First-principles data

r²SCAN with a full core hole run on low-density non-crystalline InGaZnO4 (mass density 5.24 g/cm³), O atom (neighbours Ga at 1.87 Å (which has 4 O), Ga at 1.90 Å (4 O), In at 2.23 Å (6 O)), defect-free, melt-quenched sample 1, broadened by 1 eV, energy scale aligned to the experimental peak of ZnO (remark: such values missed their lab check; a learned potential made the glass) finished: oxygen K-edge photoabsorption onset (defined by σ reaching 0.25 Mb) = 532.49 eV, E_centroid (O K-edge XAS, 528–548 eV) = 538.20 eV, position of the 1st of 3 absorption peaks at the O K edge = 534.6 eV, O K-edge photoabsorption peak location (no. 2 of 3) = 541.0 eV, O K-edge absorption peak energy (3rd of 3 peaks) = 545.4 eV
DFT-r2SCAN run on adsorbate-free TiN(100), recoil ejection of Ti from the surface, Ti bonded to 5 N atoms of the slab and 0.16 Å lower than the highest atom, initial velocity along the outward normal, 0.71 nm² supercell, T = 0 K finished: mean length of its Ti-N bonds to the surface (before the kick) = 2.11 Å, q(Ti) of the kicked atom (Bader partitioning, before recoil) = 1.77 e, mean Bader charge on the bonded N neighbors before the kick = -1.75 e
scalar-relativistic LDA run on pair of neutral Ca and Ir atoms in vacuum, lowest electronic state found, classical scattering, repulsive part of the potential, vs. center-of-mass energy (remark: not checked against measurements) finished: diffusion cross-section Q⁽¹⁾ at E = 100 eV = 4.03 Å², diffusion cross-section Q⁽¹⁾ at E = 300 eV = 2.63 Å², diffusion cross-section Q⁽¹⁾ at E = 1000 eV = 1.49 Å², diffusion cross-section Q⁽¹⁾ at E = 3000 eV = 0.789 Å²
r²SCAN+rVV10//rev-vdW-DF2 run on elementary step cyclo[CH(SiH)CHCHCHCH]* → cyclo[CH(Si)CHCHCHCH]* + H* on the Ni/Si-terminated NiSi(111) surface (remark: not checked against measurements) finished: ΔE_rxn (species adsorbed separately) = -0.78 eV
harmonic transition-state theory on r²SCAN+rVV10//rev-vdW-DF2 run on reaction Ta((CH3)3CN)(N(CH3)2)2(NH)* → Ta((CH3)3CN)(N(CH3)2)2N* + H* on N-terminated ε-TaN(10-11) (remark: the same calculation in rev-vdW-DF2 missed its lab check on barriers) finished: log10 of the rate constant of the forward reaction in s⁻¹ at 200 °C = 4.1, log10 of the rate constant of the forward reaction in s⁻¹ at 300 °C = 5.5, log10 of the rate constant of the forward reaction in s⁻¹ at 400 °C = 6.4, log10 of the reverse rate constant in s⁻¹ at 300 °C, per site at unit coverages = -4.1
HSE06 (partly with r²SCAN force constants) + T-matrix and Boltzmann transport run on 3C-carborundum in #216, Fe dopant on a Si site (Fe_{Si}), neutral charge state, defect density 1×10²⁰ cm⁻³ (remark: the same calculation in r2SCAN missed its lab check; may not be converged in the phonon mesh; from a small supercell, whose images affect the defect strongly) finished: 300 K lattice thermal conductivity with phonon MFPs boundary-limited to 20 nm = 32.0 W m-1 K-1, 300 K lattice thermal conductivity with phonon MFPs boundary-limited to 100 nm = 74.7 W m-1 K-1, 300 K lattice thermal conductivity with phonon MFPs boundary-limited to 1000 nm = 146 W m-1 K-1
ωB97M-V without VV10//ωB97X-D3(BJ) run on gaseous GaCp, name: (cyclopentadienyl)gallium (remark: not checked against measurements) finished: orientationally averaged static electronic polarizability = 12.9 Å3
RPBE//r²SCAN+rVV10 run on bulk HfF4 in C2/c, etch reaction HfF4(s) + 3 Hhfac(g) → HfF(hfac)3(g) + 3 HF(g) (remark: only r2SCAN+rVV10 has a lab check's verdict) finished: overall reaction energy per removed atom = 1.31 eV